Relaxed structures from a DFT study of interstitial O near the interface of Al2O3 on GaN(0001)

They can include metastable forms and reference structures, such as a clean host or a free molecule. Learned potentials proposed many of the starting structures, and made any amorphous part.

A periodic cell (Al52Ga75H4N75O80, charge -2), relaxed in r2SCAN:
286
Lattice="11.4785 0 0 -0.4415 11.47 0 -0.3313 -0.3754 23.6772" pbc="T T T"
N 2.55 4.043 0.014
N 8.762 2.485 0.117
N 10.963 4.817 0.143
N 7.89 5.534 0.069
N 0.804 10.108 0.079
N 6.55 0.199 0.232
N 0.349 1.715 0.182
N 4.788 6.308 0.236
N 6.994 8.59 0.16
N 3.914 9.388 0.203
N 1.702 7.086 0.259
N 10.069 7.85 0.281
N 9.164 10.929 0.281
Ga 2.177 2.243 0.646
Ga 5.166 1.509 0.653
Ga 7.374 3.77 0.669
Ga 4.311 4.498 0.73
Ga 2.559 10.667 0.729
Ga 8.308 0.762 0.845
Ga 10.494 3.036 0.766
Ga 1.254 5.256 0.771
Ga 9.598 6.033 0.812
Ga 6.592 6.786 0.793
Ga 3.493 7.601 0.833
Ga 0.358 8.374 0.836
Ga 5.682 9.852 0.818
Ga 10.979 11.368 0.791
Ga 8.715 9.114 0.872
N 2.119 2.224 2.648
N 5.192 1.459 2.656
N 10.509 2.989 2.724
N 7.404 3.747 2.679
N 4.312 4.505 2.709
N 1.239 5.277 2.73
N 2.55 10.644 2.707
N 10.958 11.395 2.741
N 8.291 0.71 2.777
N 9.623 6.034 2.767
N 6.547 6.809 2.754
N 3.442 7.582 2.771
N 0.361 8.342 2.775
N 8.736 9.11 2.804
N 5.657 9.872 2.762
Ga 3.436 0.96 3.326
Ga 0.367 1.716 3.346
Ga 5.645 3.231 3.323
Ga 2.555 3.989 3.349
Ga 4.771 6.286 3.35
Ga 6.51 0.203 3.361
Ga 8.732 2.501 3.368
Ga 10.955 4.766 3.379
Ga 7.851 5.513 3.366
Ga 1.678 7.052 3.389
Ga 10.066 7.82 3.392
Ga 6.967 8.59 3.407
Ga 3.876 9.377 3.368
Ga 0.803 10.128 3.388
Ga 9.184 10.903 3.393
N 6.513 0.186 5.314
N 3.423 0.944 5.292
N 0.347 1.696 5.31
N 8.735 2.472 5.328
N 5.642 3.226 5.289
N 2.538 3.986 5.314
N 10.942 4.752 5.336
N 7.848 5.517 5.32
N 4.758 6.289 5.307
N 1.66 7.04 5.337
N 10.059 7.809 5.341
N 3.867 9.359 5.322
N 0.781 10.106 5.336
N 9.176 10.884 5.344
N 6.962 8.593 5.352
Ga 5.184 1.451 5.948
Ga 4.313 4.499 5.923
Ga 3.429 7.564 5.943
Ga 11.386 -0.084 5.979
Ga 8.279 0.683 5.965
Ga 2.103 2.203 5.969
Ga 10.505 2.966 5.972
Ga 7.4 3.738 5.957
Ga 1.223 5.259 5.987
Ga 9.61 6.023 5.969
Ga 6.525 6.795 5.952
Ga 0.343 8.318 5.981
Ga 8.741 9.091 5.974
Ga 5.632 9.876 5.966
Ga 2.542 10.634 5.959
N -0.094 -0.113 7.931
N 8.27 0.659 7.918
N 5.168 1.443 7.895
N 2.087 2.189 7.93
N 10.503 2.945 7.929
N 7.398 3.73 7.906
N 4.305 4.499 7.865
N 9.598 6.009 7.918
N 6.525 6.801 7.896
N 3.412 7.555 7.886
N 0.335 8.295 7.93
N 8.749 9.071 7.918
N 5.62 9.88 7.914
N 2.523 10.621 7.901
N 1.206 5.248 7.954
Ga 8.724 2.441 8.544
Ga 5.618 3.224 8.522
Ga 2.564 3.972 8.542
Ga 4.749 6.286 8.499
Ga 6.961 8.602 8.521
Ga 3.843 9.343 8.526
Ga 6.491 0.2 8.593
Ga 3.418 0.917 8.576
Ga 0.328 1.654 8.605
Ga 10.895 4.737 8.588
Ga 7.832 5.519 8.566
Ga 1.665 7.042 8.584
Ga 10.055 7.776 8.593
Ga 0.782 10.067 8.588
Ga 9.169 10.859 8.567
N 5.609 3.236 10.445
N 4.748 6.295 10.414
N 6.96 8.637 10.445
N 3.815 9.337 10.445
N 3.391 0.899 10.524
N 8.72 2.434 10.474
N 2.588 3.959 10.492
N 7.801 5.516 10.524
N 10.052 7.732 10.542
N 0.79 9.991 10.536
N 9.17 10.844 10.5
N 6.449 0.247 10.558
N 0.307 1.601 10.582
N 10.863 4.722 10.559
N 1.675 7.006 10.559
Ga 1.212 5.193 11.022
Ga 2.093 2.184 11.147
Ga 7.374 3.7 11.052
Ga 4.356 4.535 11.124
Ga 6.475 6.839 11.075
Ga 3.465 7.562 11.121
Ga 8.737 9.072 11.108
Ga 5.593 9.889 11.063
Ga 8.262 0.652 11.202
Ga 5.092 1.534 11.241
Ga 10.456 2.902 11.15
Ga 2.524 10.581 11.186
Ga -0.552 11.225 11.222
Ga 9.523 5.998 11.297
Ga 0.32 8.216 11.269
H 8.445 0.613 12.719
O 1.133 4.968 12.849
O 6.522 7.31 12.838
O 5.153 9.827 12.806
O 4.455 2.284 12.89
O 7.274 3.325 12.863
O 4.815 4.859 12.934
O 3.781 7.449 12.929
O 9.004 8.861 12.927
O 1.788 2.361 12.95
O -0.333 10.525 12.964
O 10.379 2.986 13.066
O 2.498 10.841 13.062
O 9.03 6.074 13.154
O 0.198 7.764 13.157
Al 8.067 7.571 13.676
Al 5.597 3.376 13.787
Al 0.551 3.484 13.78
Al 5.224 8.351 13.818
Al 8.7 2.876 13.885
Al 3.98 6.028 13.998
Al 0.823 6.3 13.964
Al 4.157 10.961 13.972
O 5.949 0.559 14.075
Al 10.497 9.085 14.082
Al 0.985 11.039 14.107
Al 3.065 2.376 14.265
O 8.636 1.337 14.767
O 2.379 6.193 14.827
O 6.948 8.574 14.831
O 0.352 0.798 14.867
O -0.251 5.131 14.871
O 4.13 3.703 15.05
Al 9.392 5.699 14.959
O 4.306 9.513 15.021
O 3.422 0.779 15.088
O 5.031 6.9 15.092
O 9.697 7.589 15.113
O 1.521 3.023 15.243
O 6.635 2.981 15.226
O 8.94 4.005 15.159
O 0.65 9.642 15.181
O 9.404 10.228 15.18
Al 10.119 0.49 15.278
Al 6.844 1.109 15.391
O 7.495 5.946 15.632
Al 7.917 9.631 15.9
Al 6.484 7.324 16.139
Al 7.423 4.219 16.265
Al 0.754 1.837 16.435
O 7.073 11.044 16.419
Al 2.333 6.555 16.565
Al -0.125 4.954 16.713
Al 4.038 9.153 16.673
O 10.432 1.374 16.77
Al 4.234 3.976 16.815
O 2.499 8.296 16.804
Al 3.778 0.844 16.883
O 5.756 1.236 16.926
O 9.726 5.754 16.901
Al 0.986 9.363 16.904
O 0.69 6.425 17.003
Al 9.657 7.577 17.06
O 7.987 8.271 17.056
O 1.839 0.586 17.227
O 5.886 4.497 17.378
O 5.312 8.072 17.37
O 10.787 8.932 17.424
O 0.221 3.398 17.46
O 3.243 5.356 17.469
O 3.847 10.667 17.538
O 3.57 2.526 17.573
O 8.48 3.774 17.716
Al 6.908 0.356 17.887
Al 9.487 2.361 17.887
O 8.373 1.075 18.528
O 1.511 9.862 18.591
Al 9.104 5.28 18.669
O 9.693 7.116 18.927
Al 1.546 0.146 19.073
Al 5.095 7.716 19.09
Al 10.373 9.455 19.075
O -0.195 -0.306 19.205
Al 5.918 4.658 19.183
O 5.884 10.788 19.197
O 10.788 4.898 19.337
O 10.311 2.264 19.441
Al 3.225 2.45 19.375
Al 0.376 3.265 19.417
Al 2.959 5.527 19.406
O 8.736 10.124 19.405
Al 4.081 10.609 19.401
O 1.459 1.839 19.495
O 4.716 6.051 19.463
O 1.663 6.749 19.464
O 3.732 8.78 19.505
Al 9.774 0.534 19.604
O 3.514 0.588 19.597
O 2.207 3.989 19.616
O 7.566 5.183 19.703
Al -0.2 6.633 19.737
Al 1.888 8.503 19.711
O 4.912 3.315 19.771
Al 7.13 9.749 19.846
O 6.526 8.148 19.943
O 0.033 8.513 20.11
O 1.587 -0.335 21.196
O 9.3 0.656 21.373
O 6.757 2.089 21.394
O 0.47 3.596 21.373
O 3.047 5.347 21.431
O 3.988 10.613 21.362
O 3.414 2.343 21.469
O 10.757 6.302 21.503
O 2.008 8.62 21.533
Al 3.138 0.464 21.607
Al 5.292 2.989 21.582
O 8.957 3.894 21.612
O 5.844 4.83 21.623
Al 7.624 5.174 21.644
O 7.238 9.818 21.631
Al 2.216 3.768 21.706
O 8.035 6.961 21.727
O 4.875 7.689 21.787
O 10.035 9.299 21.814
Al 0.472 9.609 21.805
Al 8.379 2.164 21.896
Al 10.602 4.534 21.93
Al 6.656 8.123 21.884
Al 3.65 9.002 22.014
Al 4.529 5.957 22.057
Al 9.659 7.547 22.117
Al 8.773 10.517 22.129
H 0 1.327 22.836
H 6.252 -0.21 22.888
H 1.4 6.747 22.915
N 3.108 0.551 23.628
N 5.275 2.895 23.658

A periodic cell (Al52Ga75H4N75O80, charge -2), relaxed in r2SCAN:
286
Lattice="11.4785 0 0 -0.4415 11.47 0 -0.3313 -0.3754 23.6772" pbc="T T T"
N 3.484 0.929 0.039
N 5.641 3.261 0.016
N 10.997 4.803 0.033
N 8.781 2.472 0.115
N 2.568 4.028 0.095
N 7.906 5.515 0.059
N 6.579 0.189 0.238
N 0.379 1.705 0.209
N 4.795 6.281 0.22
N 7.019 8.565 0.166
N 3.945 9.385 0.178
N 0.829 10.109 0.156
N 1.721 7.082 0.265
N 10.098 7.846 0.286
N 9.201 10.903 0.283
Ga 5.205 1.508 0.691
Ga 2.197 2.218 0.708
Ga 10.524 3.045 0.721
Ga 7.401 3.755 0.675
Ga 8.343 0.745 0.838
Ga 4.346 4.481 0.763
Ga 1.242 5.256 0.76
Ga 9.639 6.006 0.758
Ga 6.605 6.765 0.784
Ga 3.516 7.599 0.814
Ga 5.707 9.837 0.805
Ga 2.6 10.659 0.757
Ga 10.999 11.37 0.826
Ga 0.381 8.368 0.856
Ga 8.737 9.095 0.875
N 5.215 1.458 2.69
N 2.132 2.219 2.693
N 10.525 2.992 2.704
N 7.421 3.743 2.688
N 4.328 4.502 2.735
N 1.244 5.277 2.729
N 9.639 6.026 2.736
N 6.557 6.8 2.749
N 2.571 10.639 2.734
N 8.311 0.704 2.777
N 3.458 7.579 2.762
N 0.374 8.339 2.794
N 8.749 9.103 2.809
N 5.672 9.868 2.758
N 10.969 11.396 2.771
Ga 3.455 0.955 3.344
Ga 5.665 3.231 3.338
Ga 6.53 0.196 3.363
Ga 0.369 1.723 3.356
Ga 8.754 2.499 3.356
Ga 2.562 3.995 3.354
Ga 10.962 4.763 3.371
Ga 7.871 5.511 3.352
Ga 4.783 6.287 3.353
Ga 1.693 7.048 3.385
Ga 10.076 7.807 3.382
Ga 6.977 8.583 3.395
Ga 3.894 9.37 3.369
Ga 0.818 10.127 3.398
Ga 9.195 10.896 3.397
N 6.518 0.188 5.319
N 3.428 0.948 5.31
N 0.346 1.706 5.322
N 8.743 2.479 5.325
N 5.647 3.233 5.306
N 2.54 3.993 5.322
N 10.943 4.756 5.335
N 7.852 5.524 5.314
N 4.761 6.296 5.315
N 1.667 7.043 5.338
N 10.058 7.809 5.337
N 6.963 8.595 5.344
N 3.872 9.362 5.325
N 0.786 10.113 5.349
N 9.179 10.887 5.35
Ga 4.314 4.506 5.924
Ga 6.53 6.801 5.946
Ga 3.431 7.572 5.944
Ga 11.387 -0.075 5.978
Ga 8.283 0.692 5.957
Ga 5.189 1.455 5.95
Ga 2.104 2.21 5.969
Ga 10.507 2.974 5.978
Ga 7.408 3.746 5.953
Ga 1.222 5.264 5.984
Ga 9.611 6.026 5.964
Ga 0.343 8.321 5.969
Ga 8.739 9.092 5.963
Ga 5.635 9.878 5.959
Ga 2.55 10.637 5.963
N -0.101 -0.093 7.935
N 8.262 0.679 7.912
N 5.161 1.455 7.901
N 2.08 2.202 7.933
N 10.498 2.961 7.943
N 7.395 3.744 7.908
N 4.294 4.511 7.871
N 9.588 6.017 7.917
N 6.518 6.816 7.894
N 3.403 7.574 7.893
N 0.324 8.303 7.92
N 8.732 9.084 7.91
N 5.61 9.889 7.908
N 2.525 10.634 7.911
N 1.195 5.257 7.955
Ga 8.718 2.456 8.545
Ga 5.614 3.237 8.512
Ga 2.55 3.982 8.544
Ga 4.741 6.302 8.484
Ga 6.945 8.62 8.52
Ga 3.843 9.359 8.538
Ga 9.155 10.874 8.543
Ga 6.485 0.205 8.575
Ga 3.408 0.935 8.579
Ga 0.328 1.673 8.612
Ga 10.887 4.755 8.595
Ga 7.821 5.535 8.562
Ga 1.653 7.05 8.571
Ga 10.038 7.79 8.572
Ga 0.776 10.077 8.564
N 5.596 3.256 10.44
N 4.727 6.32 10.402
N 6.441 0.252 10.531
N 3.373 0.927 10.535
N 8.71 2.454 10.482
N 2.565 3.972 10.499
N 7.773 5.543 10.522
N 1.652 7.016 10.545
N 10.015 7.759 10.516
N 6.92 8.669 10.45
N 3.81 9.36 10.475
N 0.775 10.007 10.506
N 9.138 10.868 10.476
N 0.307 1.629 10.605
N 10.844 4.751 10.576
Ga 1.195 5.209 11.043
Ga 7.36 3.726 11.051
Ga 4.337 4.562 11.08
Ga 6.446 6.87 11.068
Ga 3.433 7.574 11.102
Ga 8.705 9.094 11.085
Ga 5.568 9.926 11.112
Ga 8.245 0.667 11.176
Ga 5.104 1.533 11.202
Ga 2.087 2.209 11.196
Ga 10.447 2.929 11.155
Ga 0.288 8.234 11.222
Ga 2.496 10.605 11.166
Ga -0.58 11.243 11.168
Ga 9.492 6.036 11.297
H 8.323 0.6 12.708
O 6.423 7.383 12.828
O 7.28 3.356 12.867
O 4.739 4.813 12.906
O 1.148 4.976 12.879
O 3.731 7.466 12.914
O 8.908 8.861 12.902
O 5.149 10.013 12.902
O -0.438 10.513 12.878
O 4.707 1.998 12.976
O 1.832 2.449 13.024
O 2.412 10.846 13.046
O 10.374 2.999 13.079
O 8.931 6.097 13.135
O 0.096 7.72 13.063
Al 7.965 7.596 13.679
Al 5.577 3.36 13.758
Al 5.128 8.397 13.834
Al 8.702 2.904 13.876
Al 0.508 3.509 13.85
Al 0.789 6.345 13.934
Al 3.91 6.027 13.984
Al 10.404 9.054 14.018
Al 0.871 10.976 14.022
Al 3.993 10.98 14.041
Al 2.894 2.388 14.475
O 0.309 0.733 14.83
O 8.628 1.351 14.763
O -0.309 5.189 14.827
Al 9.291 5.743 14.931
O 2.311 6.284 14.864
O 6.856 8.618 14.861
O 5.594 0.42 15.017
O 4.054 3.734 14.98
O 4.076 9.43 14.992
O 0.525 9.494 14.971
O 4.983 6.878 15.067
O 9.625 7.605 15.091
O 9.339 10.209 15.138
O 3.221 0.775 15.153
O 6.595 2.982 15.226
O 8.923 4.02 15.163
Al 10.092 0.456 15.303
O 1.369 2.96 15.401
Al 7.021 1.17 15.62
O 7.441 5.954 15.561
Al 7.89 9.622 15.943
Al 6.413 7.314 16.129
Al 7.426 4.224 16.283
Al 4.529 0.873 16.527
Al 0.79 1.502 16.568
Al -0.253 4.999 16.627
Al 2.248 6.623 16.628
O 7.234 11.086 16.578
Al 4.267 4.064 16.727
Al 3.94 9.187 16.695
Al 0.833 9.54 16.698
O 10.442 1.276 16.816
O 9.63 5.795 16.887
O 2.333 8.412 16.911
O 1.426 -0.211 17.065
O 0.63 6.37 17.108
Al 9.621 7.595 17.081
O 7.935 8.24 17.065
O 6.144 1.459 17.224
O 3.796 2.434 17.284
O 5.893 4.569 17.341
O 3.236 5.376 17.418
O 5.225 8.064 17.352
O 10.759 8.971 17.414
O -0.257 3.54 17.508
O 3.953 10.776 17.473
O 8.461 3.758 17.748
Al 9.67 2.455 17.932
Al 7.108 0.359 18.115
O 1.381 1.827 18.399
O 8.533 1.145 18.675
Al 9.09 5.274 18.699
Al 1.575 0.099 18.892
O 9.697 7.1 18.925
Al 3.342 2.441 19.015
Al 5.137 7.671 19.091
Al 10.361 9.419 19.109
O 1.973 10.036 19.106
Al 5.94 4.629 19.169
Al 0.436 3.272 19.26
O 5.857 10.765 19.261
O 2.239 3.831 19.392
Al 2.988 5.422 19.424
O 4.736 5.998 19.449
O 8.738 10.117 19.416
Al 3.801 10.592 19.372
O -0.542 11.091 19.352
O 10.491 2.219 19.53
O 1.725 6.661 19.52
O 3.363 0.76 19.607
O 10.719 4.874 19.574
O 3.815 8.668 19.625
Al 9.887 0.537 19.675
O 4.896 3.278 19.692
O 7.561 5.179 19.712
Al -0.165 6.639 19.726
Al 1.943 8.433 19.794
O 6.577 8.094 19.943
O 0.108 8.457 19.949
Al 7.118 9.725 19.874
O 0.613 3.52 21.302
O 3.884 10.652 21.326
O 9.337 0.634 21.416
O 6.759 2.067 21.385
O 3.096 5.199 21.372
O 1.496 -0.123 21.486
O 10.865 6.348 21.526
O 3.478 2.344 21.611
Al 5.284 2.951 21.569
O 8.975 3.858 21.586
O 5.856 4.775 21.601
O 1.973 8.636 21.604
Al 3.122 0.521 21.697
Al 10.671 4.51 21.7
Al 7.646 5.137 21.653
O 8.096 6.926 21.736
O 7.29 9.763 21.653
O 4.903 7.647 21.812
O 10.13 9.289 21.775
Al 8.387 2.141 21.892
Al 2.281 3.678 21.862
Al 6.696 8.071 21.889
Al 0.528 9.729 21.907
Al 4.545 5.91 22.036
Al 3.669 9.001 21.963
Al 9.724 7.535 22.124
Al 8.825 10.482 22.129
H 6.273 -0.197 22.893
H 0.084 1.267 22.865
H 1.373 6.764 22.922

A periodic cell (Al52Ga75H4N75O80), relaxed in r2SCAN:
286
Lattice="11.4785 0 0 -0.4415 11.47 0 -0.3313 -0.3754 23.6772" pbc="T T T"
N 2.546 4.006 0.009
N 8.759 2.458 0.128
N 10.972 4.779 0.124
N 7.885 5.501 0.058
N 0.807 10.081 0.056
N 6.553 0.172 0.236
N 0.349 1.684 0.186
N 4.774 6.275 0.216
N 6.983 8.557 0.163
N 3.917 9.364 0.208
N 1.702 7.061 0.255
N 10.065 7.825 0.297
N 9.167 10.891 0.288
Ga 5.175 1.482 0.672
Ga 2.172 2.209 0.668
Ga 7.371 3.742 0.681
Ga 4.311 4.47 0.739
Ga 2.559 10.634 0.745
Ga 10.494 3.007 0.778
Ga 1.252 5.233 0.778
Ga 9.6 5.998 0.812
Ga 6.582 6.754 0.795
Ga 3.492 7.575 0.839
Ga 0.358 8.349 0.844
Ga 5.684 9.828 0.834
Ga 10.979 11.337 0.8
Ga 8.312 0.731 0.857
Ga 8.705 9.083 0.889
N 5.191 1.445 2.66
N 2.119 2.208 2.651
N 10.508 2.973 2.727
N 7.399 3.731 2.677
N 4.31 4.489 2.705
N 1.238 5.262 2.728
N 6.542 6.79 2.749
N 2.547 10.628 2.708
N 10.96 11.376 2.741
N 8.293 0.693 2.782
N 9.622 6.015 2.76
N 3.442 7.566 2.77
N 0.361 8.329 2.776
N 8.732 9.092 2.812
N 5.656 9.857 2.769
Ga 3.434 0.944 3.334
Ga 5.642 3.218 3.33
Ga 6.511 0.188 3.369
Ga 0.363 1.699 3.353
Ga 8.73 2.486 3.372
Ga 2.553 3.976 3.354
Ga 10.954 4.75 3.384
Ga 7.849 5.499 3.368
Ga 4.769 6.272 3.357
Ga 1.678 7.04 3.395
Ga 10.065 7.803 3.395
Ga 6.964 8.572 3.414
Ga 3.875 9.362 3.376
Ga 0.802 10.113 3.4
Ga 9.184 10.886 3.4
N 6.512 0.184 5.318
N 3.419 0.938 5.296
N 0.344 1.693 5.312
N 8.733 2.47 5.328
N 5.638 3.225 5.291
N 2.536 3.983 5.314
N 10.941 4.749 5.338
N 7.845 5.515 5.318
N 4.756 6.289 5.312
N 1.661 7.041 5.342
N 10.059 7.807 5.343
N 3.864 9.358 5.326
N 0.781 10.104 5.343
N 9.179 10.881 5.347
N 6.963 8.59 5.355
Ga 5.18 1.45 5.945
Ga 4.31 4.5 5.923
Ga 11.386 -0.086 5.985
Ga 8.281 0.681 5.964
Ga 2.099 2.201 5.968
Ga 10.503 2.963 5.971
Ga 7.398 3.737 5.955
Ga 1.22 5.26 5.985
Ga 9.607 6.023 5.966
Ga 6.526 6.795 5.953
Ga 3.429 7.567 5.951
Ga 0.341 8.32 5.986
Ga 8.742 9.091 5.978
Ga 5.63 9.873 5.964
Ga 2.54 10.63 5.969
N -0.09 -0.1 7.938
N 8.275 0.667 7.918
N 5.159 1.454 7.892
N 2.081 2.2 7.929
N 10.499 2.953 7.931
N 7.393 3.74 7.905
N 4.3 4.514 7.866
N 9.594 6.021 7.915
N 6.527 6.815 7.899
N 3.415 7.575 7.901
N 0.334 8.312 7.939
N 8.753 9.088 7.926
N 5.619 9.886 7.912
N 2.52 10.627 7.917
N 1.202 5.263 7.954
Ga 8.718 2.452 8.535
Ga 5.612 3.235 8.508
Ga 2.556 3.983 8.529
Ga 4.755 6.3 8.491
Ga 6.965 8.618 8.517
Ga 3.849 9.365 8.539
Ga 6.49 0.21 8.563
Ga 3.409 0.928 8.571
Ga 0.325 1.666 8.608
Ga 10.889 4.747 8.571
Ga 7.83 5.529 8.557
Ga 1.664 7.059 8.573
Ga 10.054 7.787 8.588
Ga 0.777 10.083 8.607
Ga 9.179 10.877 8.573
N 5.592 3.258 10.44
N 4.762 6.321 10.416
N 6.968 8.671 10.449
N 6.447 0.268 10.518
N 3.372 0.922 10.525
N 8.705 2.454 10.472
N 2.575 3.984 10.485
N 10.854 4.742 10.544
N 7.796 5.533 10.52
N 10.052 7.752 10.543
N 3.834 9.382 10.48
N 9.193 10.884 10.517
N 0.305 1.631 10.595
N 1.679 7.037 10.557
N 0.783 10.02 10.569
Ga 7.359 3.721 11.041
Ga 1.201 5.224 10.987
Ga 2.083 2.212 11.139
Ga 10.442 2.926 11.123
Ga 4.341 4.564 11.08
Ga 6.495 6.872 11.066
Ga 3.471 7.594 11.084
Ga 8.754 9.11 11.095
Ga 5.612 9.93 11.058
Ga 8.255 0.669 11.169
Ga 5.091 1.539 11.188
Ga 2.514 10.613 11.207
Ga 9.519 6.017 11.278
Ga 0.32 8.242 11.26
Ga -0.534 11.268 11.286
H 8.302 0.592 12.696
O 1.072 5.047 12.818
O 6.58 7.372 12.833
O 7.246 3.365 12.861
O 4.704 4.792 12.94
O 3.872 7.534 12.885
O 9.056 8.962 12.925
O 5.334 10 12.878
O 4.629 2.029 12.962
O 1.788 2.435 12.956
O 10.345 3.016 13.058
O 9.032 6.125 13.143
O -0.261 10.683 13.071
O 2.539 10.843 13.097
O 0.21 7.861 13.17
Al 0.493 3.582 13.714
Al 8.138 7.661 13.666
Al 5.55 3.344 13.769
Al 5.306 8.378 13.8
Al 8.666 2.917 13.87
Al 3.995 6.104 13.921
Al 0.809 6.379 13.943
Al 4.142 10.85 13.941
Al 10.55 9.208 14.075
Al 1.087 11.162 14.304
Al 2.895 2.377 14.371
O 8.548 1.321 14.689
O -0.299 5.244 14.847
O 2.404 6.212 14.758
O 6.957 8.611 14.846
Al 9.343 5.731 14.934
O 5.415 0.512 14.994
O 4.261 9.405 14.971
O 0.304 0.834 15.054
O 4.102 3.547 15.057
O 5.069 6.864 15.061
O 9.631 7.635 15.111
O 2.941 0.777 15.231
O 6.622 2.986 15.21
O 1.377 3.163 15.221
O 8.932 4.022 15.168
O 9.406 10.269 15.215
Al 10.049 0.536 15.307
O 0.675 9.661 15.254
Al 6.929 1.178 15.555
O 7.511 5.951 15.669
Al 7.936 9.639 15.933
Al 6.485 7.324 16.127
Al 7.411 4.232 16.272
Al 0.525 2.079 16.405
Al 4.378 0.879 16.536
Al 2.413 6.531 16.501
O 7.158 11.081 16.498
O 10.225 1.616 16.702
Al -0.123 5.114 16.66
Al 4.073 9.169 16.66
Al 4.247 3.93 16.79
O 2.591 8.248 16.83
O 0.721 6.608 16.864
Al 0.953 9.075 16.9
O 9.731 5.819 16.953
Al 9.606 7.616 17.039
O 7.954 8.284 17.087
O 6.072 1.451 17.186
O 5.867 4.503 17.361
O 3.186 5.254 17.428
O 5.326 8.065 17.353
O 3.706 2.369 17.46
O 0.216 3.587 17.459
O 10.737 8.927 17.455
O 3.962 10.753 17.453
O 1.359 1.029 17.681
O 8.447 3.836 17.758
Al 7.048 0.327 18.024
Al 9.392 2.413 18.003
O 1.537 9.819 18.512
O 8.43 1.093 18.701
Al 9.078 5.348 18.694
O 1.438 1.748 18.989
O 9.693 7.202 18.999
Al 5.093 7.682 19.067
Al 10.279 9.321 19.142
Al 5.927 4.649 19.175
O 5.893 10.754 19.237
Al 1.542 -0.078 19.3
Al 3.393 2.369 19.25
Al 0.351 3.385 19.337
O 10.417 2.249 19.43
O 10.753 4.943 19.378
Al 2.945 5.425 19.4
O 4.682 6.013 19.412
O 1.66 6.678 19.442
O 3.745 8.786 19.435
O 8.688 10.114 19.373
Al 4.095 10.608 19.361
O -0.637 11.038 19.366
O 2.231 3.821 19.535
O 3.434 0.527 19.598
Al 9.831 0.51 19.672
O 4.94 3.267 19.742
O 7.553 5.208 19.716
Al 1.934 8.447 19.68
Al -0.2 6.648 19.806
O 6.514 8.091 19.948
Al 7.12 9.687 19.875
O 0.097 8.492 20.114
O 1.17 11.13 21.179
O 0.5 3.552 21.294
O 9.334 0.634 21.414
O 6.764 2.052 21.383
O 3.399 2.276 21.426
O 3.053 5.25 21.366
O 4.008 10.59 21.351
O 10.777 6.282 21.542
O 2.047 8.615 21.498
Al 5.312 2.961 21.595
O 8.964 3.857 21.591
O 5.832 4.796 21.593
O 7.245 9.769 21.644
Al 3.195 0.424 21.674
Al 2.233 3.692 21.746
Al 7.621 5.143 21.667
O 8.034 6.927 21.737
O 4.857 7.649 21.766
O 10.029 9.254 21.769
Al 0.48 9.556 21.799
Al 8.376 2.132 21.922
Al 10.616 4.487 21.918
Al 6.648 8.077 21.902
Al 4.509 5.916 22.044
Al 3.673 8.985 22.034
Al 9.647 7.511 22.148
Al 8.774 10.479 22.146
H -0.015 1.295 22.843
H 6.259 -0.236 22.892
H 1.388 6.721 22.912
N 3.113 0.52 23.636
N 5.269 2.866 23.644
